Computed values

We ran PET-MAD, on structures that it relaxed and DFT didn't on the antifluorite Rh$_2$As(1 1 1) surface (remark: on (111), next to Rh) and found that its MLIP activation barrier E$_a$ for CO dissociation from the gas phase at MLIP-optimized geometries is 2.53 eV, its CO dissociation barrier from the adsorbed state, with energies and relaxed structures from a machine-learned interatomic potential is 4.36 eV, its energy of the CO dissociation transition state, optimised and evaluated with a machine-learned interatomic potential is 2.53 eV and its E$_{ads}$(dissociated CO, adjacent fragments, MLIP//MLIP) is 2.47 eV.
We ran PET-MAD, on structures that it relaxed and DFT didn't on the Mo$_5$GeB$_2$(0 0 1) surface [I4/mcm] (remark: on the Mo side of (001), with the saddle 2.06 eV below the gas) and found that its MLIP activation barrier E$_a$ for CO dissociation from the gas phase at MLIP-optimized geometries is 0.00 eV.
When the (0001) surface of Ta4AlC3 [P63/mmc] is calculated with PET-MAD, on structures that it relaxed and DFT didn't (remark: on the Ta side of (0001), with the saddle 1.26 eV below the gas), the MLIP activation barrier E$_a$ for CO dissociation from the gas phase at MLIP-optimized geometries is 0.00 eV.
When the (111) surface of Sc2Pd [Fd-3m] is calculated with PET-MAD, on structures that it relaxed and DFT didn't (remark: on the Sc side of (111), with the saddle 3.27 eV below the gas), the MLIP activation barrier E$_a$ for CO dissociation from the gas phase at MLIP-optimized geometries is 0.00 eV.
When the (0001) surface of Ti2InN [P63/mmc] is calculated with PET-MAD, on structures that it relaxed and DFT didn't (remark: on the Ti side of (0001), with the saddle 2.13 eV below the gas), the MLIP activation barrier E$_a$ for CO dissociation from the gas phase at MLIP-optimized geometries is 0.00 eV.
When the (3 1 $\bar{2}$) facet of Ti$_3$Ta$_2$C$_4$ (titanium tantalum carbide) [C2/m] is calculated with PET-MAD, on structures that it relaxed and DFT didn't (remark: on (31−2), with the saddle 2.03 eV below the gas), the MLIP activation barrier E$_a$ for CO dissociation from the gas phase at MLIP-optimized geometries is 0.00 eV.